## zirconium disilicide (ZrSi2) [Cmcm, no. 63], interstitial argon diffusion, at rest Ar takes a site of Si and pushes that atom out, at the highest saddle for diffusion within the (010) plane, Ar next to 2 Zr and 6 Si, host Si displaced off the lattice sites
r²SCAN results
shortest Ar-Zr interatomic distance: 2.51 Å
shortest Ar-Si interatomic distance: 2.74 Å
off-centre distance of argon from the closest ideal silicon site (vacated): 0.92 Å